crystal; system; theory; remark; Arrhenius parameter Ea of molecular desorption at 250 °C [eV]; log10 of the molecular desorption rate constant in s⁻¹ at 150 °C; log10 of the molecular desorption rate constant in s⁻¹ at 250 °C; log10 of the molecular desorption rate constant in s⁻¹ at 350 °C
hydroxylated monoclinic HfO2(-111), with 2.3 terminal OH and 2.3 bridging OH per nm²; "HfCl4 adsorbed on a full inhibitor layer of (dimethylamino)trimethylsilane (bound by SiMe3(NMe2) + H* → SiC3H9* + C2H7N; 3.1 per nm²), less one molecule per cell,, 1.31 nm² cell"; transition-state theory on optB88-vdW//r²SCAN+rVV10; "not checked against measurements; the reference layer relaxed to a lower form; with estimated vibrations"; 2.16; -6.8; -1.8; 1.5